First-principles data

| Crystal | Case | Functional | Remark | O 1s core-level binding energy shift relative to the O average in the defect-free film [eV] |
|---|---|---|---|---|
| low-density amorphous InGaZnO$_{4}$ (5.24 g/cm³) | O atom (neighbours Ga at 1.80 Å (which has 3 O), Zn at 1.94 Å (4 O), Zn at 1.95 Å (4 O); 2.91 Å from the defect) at an O vacancy holding one H (charge +1; as H on metal; the missing O was bonded to 2 Ga and 1 Zn; nearest metals Ga at 1.7 Å, Ga at 1.8 Å, Zn at 3.4 Å, Ga at 3.9 Å and In at 3.9 Å) | r²SCAN ΔSCF | not checked against measurements; a learned potential made the glass; without the cell's charged background, about 0.2 eV higher per unit of positive charge | -0.35 |